Simulation summary

We ran DFT-r2SCAN on trigonal GaB2P3 (P3m1) and found that its hole mass (harmonic mean over directions) is 0.281 m_e.

When tetragonal InBN2 (P-4m2) is calculated with DFT-r2SCAN, the hole mass (harmonic mean over directions) is 0.345 m_e.

We ran DFT-r2SCAN on SrCP2 (R-3m) and found that its hole mass (harmonic mean over directions) is 0.300 m_e.

When ringwoodite (magnesium orthosilicate) (under uniaxial strain of +1.6% in the [001] direction) is calculated with LAK (remark: doubtful), the hole mass (harmonic mean over directions) is 6.969 m_e.

We ran WC on rock-salt BaTe (Fm-3m) (+1% biaxial strain in the (001) plane) and found that its hole mass (harmonic mean over directions) is 0.351 m_e.

We ran PBE+D3(BJ) on tetragonal Mg2ZnO3 (I4/mmm) (under biaxial strain of +2.25% in the (001) plane) and found that its hole mass (harmonic mean over directions) is 0.908 m_e, its energy relative to the unstrained cell is 8.120 meV/atom and its mean in-plane stress, positive in tension is 5.979 GPa.

When rhombohedral ZrSiC2 (R3m) (under uniaxial strain of +0.75% in the [0001] direction) is calculated with PBEsol+SOC, the hole mass (harmonic mean over directions) is 0.721 m_e.

We ran revPBE on RbBiS2 (R-3m) and found that its hole mass (harmonic mean over directions) is 0.861 m_e.

When cubic TiCoBi (F-43m) is calculated with DFT-PBEsol, the hole mass (harmonic mean over directions) is 0.667 m_e, the shear modulus (Hill average) is 59.84 GPa, the Young's modulus (Hill average) is 156.8 GPa, the elastic constant C11 is 247.1 GPa and the elastic constant C12 is 83.28 GPa.

When tetragonal MgHgS2 (P-4m2) (under biaxial strain of +1% in the (001) plane) is calculated with DFT-r2SCAN, the hole mass (harmonic mean over directions) is 0.419 m_e, the energy relative to the unstrained cell is 0.673 meV/atom and the mean in-plane stress, positive in tension is 0.465 GPa.

We ran DFT (LDA) on zinc blende aluminum arsenide (F-43m) (under uniaxial strain of -1% in the [001] direction) and found that its hole mass (harmonic mean over directions) is 0.221 m_e.

When TlYSe2 (I4/mcm) is calculated with vdW-DF2 (remark: doubtful), the hole mass (harmonic mean over directions) is 0.673 m_e.

We ran LAK on rock salt strontium sulfide (+1% axial strain along [001] at fixed cross-section) and found that its hole mass (harmonic mean over directions) is 0.610 m_e, its energy relative to the unstrained cell is 0.803 meV/atom and its uniaxial stress, positive in tension is 1.149 GPa.

We ran DFT (LDA) on trigonal BaMg2Sb2 (P-3m1) (keeping the BaMg2Bi2 lattice) and found that its hole mass (harmonic mean over directions) is 0.213 m_e.

When CdAs2O6 (P-31m) is calculated with DFT (LDA) (remark: doubtful), the hole mass (harmonic mean over directions) is 1.015 m_e.

We ran WC on cubic cesium silver antimony chloride (under biaxial strain of +1.2% in the (111) plane) and found that its hole mass (harmonic mean over directions) is 0.354 m_e, its energy relative to the unstrained cell is 1.017 meV/atom and its mean in-plane stress, positive in tension is 0.449 GPa.

When tetragonal Ba2ZnN2 (I4/mmm) is calculated with PBE+D3(BJ) (remark: doubtful), the hole mass (harmonic mean over directions) is 0.643 m_e.

When cristobalite-type BAsO4 (I-4) (at 5 GPa) is calculated with DFT (LDA) (remark: doubtful), the hole mass (harmonic mean over directions) is 2.833 m_e.

We ran DFT-PBE on rhombohedral TiSiC2 (R3m) and found that its hole mass (harmonic mean over directions) is 1.429 m_e, its shear modulus (Hill average) is 68.51 GPa, its Young's modulus (Hill average) is 182.4 GPa, its elastic constant C11 is 336.9 GPa and its elastic constant C12 is 103.6 GPa.

When trigonal Li2ZrN2 (lithium zirconium nitride) (P-3m1) is calculated with DFT-PBEsol, the hole mass (harmonic mean over directions) is 0.496 m_e, the shear modulus (Hill average) is 119.6 GPa, the Young's modulus (Hill average) is 279.2 GPa, the elastic constant C11 is 366.6 GPa and the elastic constant C12 is 68.40 GPa.

We ran PBEsol+SOC on antifluorite potassium selenide (remark: doubtful) and found that its hole mass (harmonic mean over directions) is 2.800 m_e.

We ran DFT-r2SCAN on beta-cristobalite silica (I-42d) (under uniaxial strain of +1% in the [001] direction) and found that its hole mass (harmonic mean over directions) is 3.182 m_e.

We ran DFT (LDA) on YGaN2 (P3m1) (-2.25% biaxial strain in the (11-20) plane, other dimensions held) (remark: doubtful) and found that its hole mass (harmonic mean over directions) is 1.981 m_e.

We ran DFT (LDA) on M'-YTaO4 (P2/c) and found that its hole mass (harmonic mean over directions) is 1.796 m_e.

When CuAu-ordered InGaP2 (P-4m2) is calculated with mBJ, the hole mass (harmonic mean over directions) is 0.276 m_e.

We ran DFT-r2SCAN on cubic Ca3PbSe4 (Pm-3m) and found that its hole mass (harmonic mean over directions) is 0.119 m_e.

We ran DFT-r2SCAN on GaAlSb2 (P-4m2) (-1.2% biaxial strain in the (001) plane) and found that its hole mass (harmonic mean over directions) is 0.132 m_e, its energy relative to the unstrained cell is 2.477 meV/atom and its mean in-plane stress, positive in tension is -1.134 GPa.

When tetragonal LiBGeO4 (I-4) (under biaxial strain of +0.8% in the (001) plane) is calculated with DFT-PBEsol (remark: doubtful), the hole mass (harmonic mean over directions) is 4.072 m_e.

We ran DFT (LDA) on trigonal GaBP2 (P3m1) (under biaxial strain of +3.6% in the (0001) plane) and found that its hole mass (harmonic mean over directions) is 0.307 m_e, its energy relative to the unstrained cell is 30.17 meV/atom and its mean in-plane stress, positive in tension is 8.205 GPa.

When Na3As-type lithium phosphide is calculated with DFT-PBEsol, the hole mass (harmonic mean over directions) is 0.651 m_e, the shear modulus (Hill average) is 35.73 GPa, the Young's modulus (Hill average) is 83.18 GPa, the elastic constant C11 is 102.9 GPa and the elastic constant C12 is 22.34 GPa.

We ran DFT (LDA) on trigonal BeZnS2 (P3m1) and found that its hole mass (harmonic mean over directions) is 0.536 m_e.

When tetragonal CaAgTeF (P4/nmm) is calculated with WC (remark: doubtful), the hole mass (harmonic mean over directions) is 0.417 m_e.